Computed values

1. Fe2BaOS2 (space group Pmmn, #59): DFT-r2SCAN Curie–Weiss θ -479 K